Compound, Method, Remark, Lowest hopping diffusion barrier [eV], Hopping barrier in the direction with the second-lowest diffusion barrier [eV], Surface exchange barrier [eV]
a single Ag adatom on Cu(110) under 1.5% of biaxial compression, RPBE, not checked against measurements, 0.238, 0.718, 0.348